Simulation summary

Calculations on the Si-H pair (Si on Mo's site and interstitial H) in Mo in Im-3m (108-site supercell, 3.62 Å apart, sharing 1 host neighbour, H beside 4 Mo) with RPBE on rescaled r2SCAN geometries (remark: not checked against measurements) yield a binding energy E$_{b}$ (positive values indicate an attractive interaction) of 0.022 eV.
Calculations on Na migration by the vacancy mechanism in Ni2Al3 in P-3m1 (on Al's site, paired with a vacancy of Al, rich limits set by the pure elements or spontaneous vacancies, ignoring other compounds) with RPBE on r2SCAN geometries (remark: the same calculation in r2SCAN missed its lab check; an upper bound; diffusion in real samples may be far faster) yield a Q with thermal equilibrium vacancies (Ni-rich limit) of 2.43 eV and a Q with thermal equilibrium vacancies (Al-rich limit) of 3.42 eV.
With r2SCAN, we obtain for a Ga atom (bonded to 4 O; 3.04 Å from the defect) at an O vacancy (charge 0; the missing O was bonded to 1 In and 2 Ga; nearest metals Ga at 1.6 Å, Ga at 1.8 Å, In at 2.5 Å, Ga at 3.0 Å and Zn at 3.2 Å) in amorphous 1:3:2 indium-gallium-zinc oxide (remark: such values missed their lab check; a learned potential made the glass) a ⁷¹Ga quadrupolar coupling constant C_Q of 18.6 MHz and a η (EFG) of 0.59.
With rev-vdW-DF2//r2SCAN+rVV10, we obtain for the etch step *OH + *OH → *O + H2O(g) (H2O forming from OH and a neighbouring OH; once the site has reacted with 2 HBr) on bare IrO2(110) (1.20 nm² cell) (remark: not checked against measurements; a structure isn't fully relaxed; its electronic state is in doubt; the initial surface may have a lower form) a reaction energy including product desorption of 3.24 eV.
Calculations on the third transition state in the aqueous cleavage of the Si-O bond of Si(CH3)F2-OSiH3 (a cluster model of a low-k organosilicate) by HF (3 further explicit waters, etchant at 1 mol/L, associative path; at this point: Si-O breaks) with B3LYP-D4/C-PCM yield a d(Si–O) for the bond to the leaving group of 2.263 Å and an abs(ν$_{imag}$) of 123 1/cm.
With rev-vdW-DF2//r2SCAN+rVV10, we obtain for the etch step *Ga + *AsH + HF(g) + NH3(g) → *Ga-F + *AsH-H + NH3(g) (HF splitting its H-F bond over Ga and AsH, with NH3 as the proton's relay) on GaAs(110) with Ga–OH and As–H termination, one ligand per top-layer atom (1.35 nm² cell) (remark: not checked against measurements; the surface is metastable, as it has a lower form) a total adsorption energy of both molecules before reaction, negative if bound of -1.45 eV.
Calculations on vacancy-assisted calcium migration in cubic intermetallic ScAl in Pm-3m (starting from Ca on Al's site and a vacancy of Al, whose lowest pair has Ca moved to Sc's site) with RPBE on r2SCAN geometries (remark: not checked against measurements; the host rearranges differently round the pair and the lone vacancy) yield a vacancy–solute binding energy, positive for attraction of 0.36 eV.
Calculations on a substitutional iridium impurity at the indium site (Ir$_{In}$) in bixbyite In$_{2}$O$_{3}$ (charge +1, spin 1/2, on the In site with 6 O at a mean 2.18 Å, about Ci symmetry, nucleus: O with 1 Ir at 2.00 Å and 3 In at 2.22 to 2.29 Å, 2.0 Å from the atom with the most spin, mean of 2 alike) with r2SCAN on HSE06 geometries (remark: in a test radical the isotropic part was over 25% off the all-electron value) yield a ¹⁷O hyperfine coupling (A$_{xx}$ + A$_{yy}$ + A$_{zz}$)/3 of -9.82 MHz and a uniaxial hyperfine constant b of the oxygen-17 nucleus (A∥ = a + 2b) of -10.8 MHz.
Calculations on the decomposition of surface-bound CH$_{3}$CH(CH$_{3}$)OH to surface-bound CH$_{3}$CH(CH$_{3}$)O and H on Ru(0001) with 4.9 coadsorbed C$_{2}$H$_{5}$ per nm² (1.02 nm² cell) with harmonic transition-state theory on r2SCAN+rVV10//rev-vdW-DF2 (remark: the same calculation in rev-vdW-DF2 missed its lab check on clean surfaces' barriers; the layer has a lower arrangement that the search missed; the search may have missed a lower arrangement of the layer; may be too fast, as any rise to the separated fragments isn't counted) yield a base-10 logarithm of the forward reaction rate constant in s⁻¹ at 200 °C of 7.7, a base-10 logarithm of the forward reaction rate constant in s⁻¹ at 300 °C of 8.6 and a base-10 logarithm of the forward reaction rate constant in s⁻¹ at 400 °C of 9.2.
With r2SCAN, we obtain for Ta at the coincidence interface of Rh(111) with Ta-terminated WC-type TaN(0001) (most stable site, one solute atom per 1.00 nm², matched at 16:13 surface cells, rotated by 13.9°, TaN strained by 1.5% and 1.5%) (remark: an idealized interface, with no sites tried inside the TaN) a nearest Rh neighbor distance of the Ta solute of 2.66 Å, a Ta solute charge from Bader analysis of 1.59 e, a Hirshfeld magnetic moment on the Ta solute atom of 0.00 Bohr magnetons and a Voronoi volume V$_{V}$ of solute Ta of 13.9 Å³.
With DD-PBE0 on HSE06 geometries, we obtain for an interstitial molybdenum atom (Mo$_{i}$) in alpha-Al$_{2}$O$_{3}$ in R-3c (charge +1, spin 1/2, about Ci symmetry, nucleus: Al with 6 O at 1.83 to 2.00 Å, 2.85 Å from the atom with the most spin, mean of 2 alike) (remark: the isotropic part lacks core polarization) a ²⁷Al Fermi contact coupling A$_{iso}$ of 3.71 MHz and a b(²⁷Al) = (A$_{∥}$ − A$_{iso}$)/2 of 0.55 MHz.
Calculations on a substitutional lithium impurity at the aluminum site neighboring a substitutional magnesium impurity at the aluminum site (Li$_{Al}$–Mg$_{Al}$) in 2H-AlN (charge 0, spin 3/2, about Cs symmetry, nucleus: Al with 4 N at 1.87 to 1.89 Å, 5.0 Å from the atom with the most spin, mean of 2 alike) with HSE06 yield a ²⁷Al C$_{Q}$ of 3.66 MHz, a quadrupole asymmetry parameter of 0.51, a ∫(ρ↑ − ρ↓) dV over the atom's Voronoi cell of -0.002 electrons, a s-projected spin magnetization within the atom's PAW sphere of -0.003 electrons, a l = 1 component of the spin population in the atom's PAW sphere of -0.005 electrons and a d-orbital spin population in the atom's PAW sphere of 0.004 electrons.